a Si dangling bond (backed by one Ge, one O and one Si) near the interface of HfO2/SiO2 on Si0.75Ge0.25(001) strained to Si, 0.6 Å into the Si0.75Ge0.25 from interface 1, the upper (001) face of Si0.75Ge0.25 against SiO2, total charge 0, reaction: Si• + H2O → Si-OH + H | r²SCAN (remark: one path at one site in one model; the released atom ends up bonded, not free; an end point may not be fully relaxed; the path dips below its start; the products have a lower arrangement; not checked against measurements) | reaction energy (final less initial state): -0.26 eV
amorphous In-Ga oxide (In:Ga = 3:1), Ga atom (bonded to 4 O; 3.24 Å from the defect) at interstitial H (charge -1; as H on metal; nearest metals Ga at 1.6 Å, Ga at 2.9 Å, In at 2.9 Å, In at 3.0 Å and Ga at 3.2 Å) | r²SCAN (remark: not checked against measurements; a learned potential made the glass; usually not the lowest form at this charge; without the cell's charged background, about 0.2 eV higher per unit of positive charge; with the core hole its sign may differ) | initial-state Ga 1s binding-energy shift (relative to its element's mean in the defect-free film): -0.13 eV | initial-state Ga 1s binding-energy shift (relative to the same atom without the defect): -0.01 eV
monoclinic ZrO2, substitutional strontium impurity at the zirconium site (SrZr), total magnetization (μB): 0 for q = 0, 1 for q = -1, metastable minimum for q = -1 | HSE06 (remark: one charge is never the lowest (negative U); the carrier changes its orbital on the way; one vibration describes it poorly; the host also self-traps holes; from an extrapolated curve; such barriers missed their lab check, and real ones can be far lower) | Marcus capture barrier (hole capture at charge -1): 0.17 eV
amorphous In-Ga mixed oxide with a molar In-to-Ga ratio of 1:5, O atom (bonded to 1 In and 2 Ga; 2.84 Å from the defect) at an O vacancy holding two H (charge 0; as two H on metals; the missing O was bonded to 1 In and 2 Ga; nearest metals Ga at 2.0 Å, In at 2.0 Å, Ga at 2.4 Å, Ga at 3.0 Å and Ga at 3.2 Å) | r²SCAN (remark: such values missed their lab check; a learned potential made the glass; the sign means little, as η is near 1) | quadrupole coupling C_Q of ¹⁷O: 4.18 MHz | field-gradient asymmetry η: 0.92
monoclinic HfO2, tin–fluorine defect pair (SnHf–FO), charge 0, spin 1/2, on the O site with 3 Hf at a mean 2.08 Å, about C1 symmetry, nucleus: O with 2 Hf at 2.01 to 2.10 Å and 1 Sn at 2.05 Å, 2.05 Å from the atom with the most spin | r2SCAN on HSE06 geometries (remark: this charge is never the stable one; in a test radical the isotropic part was over 25% off the all-electron value) | isotropic ¹⁷O hyperfine coupling a: -71.8 MHz | axial ¹⁷O hyperfine coupling b (A∥ = a + 2b): -11.3 MHz
the product complex of the gas-phase ligand exchange RhCl(PF3)2 + Al(C2H5)3 → Rh(C2H5)(PF3)2 + Al(C2H5)2Cl, singlet | PW6B95-D3(BJ)//ωB97X-D3(BJ) (remark: not checked against measurements) | enthalpy at 298 K relative to the separated reactants: -201.0 kJ/mol
4H-SiC, vacancy–boron defect pair (VSi–BSi), global-minimum configuration found for each charge state | HSE06 (remark: the spin is unsure; the pair may not be bound; not checked against measurements) | relaxation volume (charge -3, Fermi level at the valence band top): -1.8 Å³ | relaxation volume (charge -3, Fermi level at the conduction band bottom): -2.9 Å³ | slope of the formation energy with tensile biaxial strain in the (001) plane (charge -3, Fermi level at the valence band top): 160 meV/% | slope of the formation energy with tensile strain under uniaxial stress along [100] (charge -3, Fermi level at the valence band top, minimum over orientations): 33 meV/% | slope of the formation energy with tensile strain under uniaxial stress along [100] (charge -3, Fermi level at the valence band top, maximum over orientations): 89 meV/%
the reaction CH4* → CH3* + H* on Si-terminated Mo3Si(110) precovered with 7.4 CH3 per nm², 1.35 nm² cell | r2SCAN+rVV10//rev-vdW-DF2 (remark: not checked against measurements; the layer rearranges into a lower form than its reference; the layer has a lower arrangement that the search missed) | reaction energy (each species adsorbed separately): 0.72 eV
amorphous In-Ga mixed oxide with a molar In-to-Ga ratio of 1:2, O atom (bonded to 1 In and 3 Ga; 2.71 Å from the defect) at an O vacancy holding two H (charge 0; as two H on metals; the missing O was bonded to 2 Ga; nearest metals Ga at 1.7 Å, Ga at 1.9 Å, Ga at 2.6 Å, In at 3.4 Å and In at 3.5 Å) | LAK on r2SCAN geometries (remark: such values missed their lab check; a learned potential made the glass; includes a lasting rearrangement of the glass) | quadrupole coupling C_Q of ¹⁷O: 2.19 MHz
Al(Me-amd) adsorbed on Al-terminated Ni2Al3(10-11), Me-amd: N,N'-dimethylacetamidinate | rev-vdW-DF2 (remark: this method missed its lab check) | formation energy (against Al(s), CH4(g), NH3(g) and H2(g)): 2.21 eV
pristine rutile TiO2(110), reaction Ti(OiPr)4* + 4 H* (on O) → Ti vacancy holding 4 H + Ti(OiPr)4(g) at a top Ti atom (originally bonded to 5 O), cell area 1.15 nm² | RPBE//r2SCAN+rVV10 (remark: not checked against measurements; a state may be metastable; crowded by its periodic images; sensitive to the slab's thickness) | desorption energy of the etch product: -0.69 eV
Mo(110)–monoclinic HfO2(010)–Mo(110) junction with O added at an areal density of 5.6 nm⁻², O atom (bonded to 1 Mo at 1.93 Å and 1 Hf at 1.98 Å with an angle of 111°; 2.4 Å from the defect's centre; 2.0 Å into the monoclinic HfO2(010) from the electrode's outer plane) at interstitial H (4.1 Å into the monoclinic HfO2(010) from the electrode's outer plane) in a stack | LAK ΔSCF on r2SCAN geometries (remark: atoms' shifts narrowly missed their lab check; one small model of the interface; includes a wider rearrangement of the stack; atoms move off their sites; the shift's zero is unsure by a few tenths of an eV) | core-level O 1s binding-energy shift (relative to the mean line 3 to 5.5 Å from the metal in the monoclinic HfO2(010) without the defect): -1.59 eV
the product complex of the gas-phase ligand exchange AlH2F + SiH4 → AlH3 + SiH3F, singlet | r2SCAN-D4//ωB97X-D3(BJ) (remark: not checked against measurements) | enthalpy at 298 K relative to the separated reactants: 23.5 kJ/mol
IrSi (space group Pnma), solute Sb atoms, element-rich limits at μi = μi(pure element) or where a vacancy formation energy reaches zero, other compounds neglected | optB86b-vdW on r2SCAN geometries (remark: not checked against measurements) | equilibrium activation energy of diffusion as an interstitial, from its most stable site (Ir-rich): 5.38 eV | equilibrium activation energy of diffusion as an interstitial, from its most stable site (Si-rich): 4.08 eV
one Mn adatom on freestanding perfect 1H-WSe2 monolayer with the in-plane lattice expanded by 4% biaxially, adsorbed state, relaxed | r2SCAN+rVV10 | Bader charge of Mn: 0.71 e | shortest Mn-Se distance: 2.65 Å | shortest Mn-W distance: 3.25 Å
amorphous InGaZnO4, Ga atom (bonded to 4 O; 3.34 Å from the defect) at interstitial H (charge -1; as H on metal; nearest metals Ga at 1.7 Å, Zn at 1.7 Å, Zn at 2.7 Å, Ga at 3.3 Å and Ga at 3.3 Å) | r²SCAN (remark: not checked against measurements; a learned potential made the glass; usually not the lowest form at this charge; includes a lasting rearrangement of the glass; without the cell's charged background, about 0.2 eV higher per unit of positive charge; with the core hole its sign may differ) | initial-state Ga 1s binding-energy shift (relative to its element's mean in the defect-free film): -0.16 eV | initial-state Ga 1s binding-energy shift (relative to the same atom without the defect): -0.11 eV
amorphous multicomponent oxide with In, Ga and Zn cations in a mole ratio of 1:2:1, O atom (bonded to 1 In, 1 Ga and 1 Zn at 1.81 to 2.25 Å), no defects, quench #7 | r²SCAN (remark: such values missed their lab check; a learned potential made the glass) | quadrupole coupling C_Q of ¹⁷O: 5.78 MHz | field-gradient asymmetry η: 0.24
HfSi2 (space group Cmcm), free-standing 1.82 nm thick (001) film, 10 atomic layers, 300 K, current along [1-10] | r²SCAN (remark: not checked against measurements) | ballistic conductance per width (Fermi level shifted by -0.2 eV): 5.66 G₀/nm | ballistic conductance per width (Fermi level shifted by -0.1 eV): 5.52 G₀/nm | ballistic conductance per width (Fermi level shifted by +0.1 eV): 2.89 G₀/nm | ballistic conductance per width (Fermi level shifted by +0.2 eV): 1.80 G₀/nm
Cu (space group Fm-3m), cleavage through a sheet of interstitial B in the (111) plane, 4.52 B per nm² or 1 per 4 primitive cells of the plane, neutral cell, cut between atomic planes 2.06 Å apart, with B on the relaxed surface after cleaving | r²SCAN | Bader charge of B: -0.23 e
Zn_Hf defect near the interface between amorphous HfO2 and the amorphous InGa3Zn2O8 beneath it, 6-coordinated site (all O) in amorphous HfO2, 1.7 Å away from interface 1 | HISS (remark: one site in one model; involves a charge at which the stack's own anions bond to each other; not converged with the cell's size; the same calculation in HSE06 missed its lab check) | transition level above valence band of amorphous InGa3Zn2O8 (0/-2): 2.65 eV
wurtzite AlN (space group P63mc), Zn on Al's site next to a vacancy of N, charge +1, spin 1/2, about Cs symmetry, nucleus: Al with 3 N at 1.82 to 1.83 Å, 3.53 Å from the atom with the most spin | HSE06 (remark: the isotropic part lacks core polarization) | isotropic ²⁷Al hyperfine coupling a: -2.09 MHz | axial ²⁷Al hyperfine coupling b (A∥ = a + 2b): 5.32 MHz
O interstitial near the amorphous Al2O3/amorphous InGa3Zn2O8 interface, interface 1, 0.2 Å into a-Al2O3, bonds to 1 Ga + 1 O (q = +1) and to 2 Ga + 1 Zn (q = -2) | HSE06 (remark: one site in one model; this method missed its lab check) | transition level above valence band of amorphous InGa3Zn2O8 (+1/0): 1.75 eV | transition level below conduction band of amorphous InGa3Zn2O8 (+1/0): 1.12 eV | transition level above valence band of amorphous Al2O3 (+1/0): 1.48 eV | transition level below conduction band of amorphous Al2O3 (+1/0): 3.96 eV
interstitial C near the interface of amorphous HfO2 on amorphous InGaZn4O7, 1.1 Å into the amorphous InGaZn4O7 from interface 2, bonded to 3 O at charge +4, bonded to 1 In + 2 O at charge 0, Fermi level at the VBM of amorphous InGaZn4O7, against graphite | r²SCAN (remark: one site in one model; not converged with the cell's size; an unsure charge correction; its depth differs with its charge; not checked against measurements) | formation energy (charge +4): -5.86 eV
gas-phase protolysis NbH3Cp2 + HI → NbH3CpI + CpH | ωB97X-D3(BJ) | Nb-I distance (new bond in the first product): 2.63 Å | Nb-I Mayer bond order (new bond in the first product): 1.05 | Hirshfeld charge on the Nb in the first product: 0.45 e | H-C distance (new bond in the second product): 1.11 Å | H-C Mayer bond order (new bond in the second product): 0.92
excess Ge atom dissolved in methylated organosilicate (SiCOH), one –CH3 per Si, charge state q = 0, arithmetic mean over cells | r²SCAN (remark: the glass is a bond-switching model) | Bader charge of Ge (at the transition state of migration): 0.20 e | net spin moment (at the transition state of migration): 0.0 μB | distance from Ge to its nearest atom (at the transition state of migration): 1.81 Å | strain energy of the glass (at the transition state of migration): 0.95 eV
IrAl3 (space group P63/mmc), brittle cleavage parallel to the (0001) crystallographic plane, Na3As structure type, 1.24 Å gap between the cut planes, Al termination on both surfaces | PBEsol on rescaled r2SCAN geometries (remark: not checked against measurements; may depend on the slab's thickness) | relaxed work of separation (both faces together, in the 1×1 cell): 3.16 J/m²
polar orthorhombic (Pca21) HfO2 with N on 3.12% of the anion sites and compensating vacancies on 1.56% of the O sites, (001) film at -2% biaxial strain, Hf32O61N2 cell, lowest unconstrained path found for polarization reversal in 32 formula units | HSE06 on r2SCAN+rVV10 geometries (remark: not checked against measurements; the path passes a structure below both polar states) | switching barrier: 43.5 meV per formula unit
AbA AbA WSSe bilayer, upper layer Se-W-S and lower layer S-W-Se (bottom to top), in-plane lattice strained -4% along both axes, site letters run upward, cations lowercase and anions uppercase | optB86b-vdW (remark: not checked against measurements; sensitive to the choice of valence shells) | energy relative to AbA BcB stacking: 54.82 meV per unit cell | interlayer spacing between the facing atomic planes: 3.797 Å
the gas-phase protolysis SiF4 + CH3CH2OH → SiF3OCH2CH3 + HF | CCSD(T)//ωB97X-D3(BJ) (remark: the same calculation in ωB97M-V missed its lab check on activation energies) | activation enthalpy at 298 K (from separated reactants, singlet path): 82.1 kJ/mol
reaction Co(iPr-dad)2* → Co(CH3CH(CH3)NCHCNCH(CH3)CH3)(iPr-dad)* + H* on Si-terminated CoSi2(111) precovered with 0.7 iPr-dad per nm², 1.49 nm² cell, iPr-dad: 1,4-diisopropyl-1,4-diazabutadiene | harmonic transition-state theory on RPBE//rev-vdW-DF2 (remark: may be too fast, as any rise to the separated fragments isn't counted; the reactant is unbound in this method, so this means little) | log10 of the forward rate constant in s⁻¹ (200 °C): -7.9 | log10 of the forward rate constant in s⁻¹ (300 °C): -4.6 | log10 of the forward rate constant in s⁻¹ (400 °C): -2.3
interstitial oxygen near the SiO2-on-Si0.75Ge0.25(001) interface, Si0.75Ge0.25 strained to Si, d = 2.4 Å from interface 1 into a-SiO2, bonding: 2 Si (q = 0), 2 Si (q = -2) | HSE06 (remark: one site in one model; the defect moves or rebonds away from this site; its depth differs with its charge; this method missed its lab check) | transition level above valence band of amorphous SiO2 (-1/-2): 4.81 eV | transition level below conduction band of amorphous SiO2 (-1/-2): 2.67 eV
fourth transition state in the aqueous cleavage of the Si-O bond of SiF3-OGa(OH)2(H2O) (a cluster model of a silicate of Ga) by HF2⁻, 3 further explicit waters, etchant at 1 mol/L, associative path; at this point: 3 H transfers | ωB97M-V/SMD//B3LYP-D4 | Si-O Wiberg bond order (bond to the leaving group): 0.32 | intrinsic atomic orbital charge on the central Si: 2.02 e | intrinsic atomic orbital charge on the leaving O: -0.71 e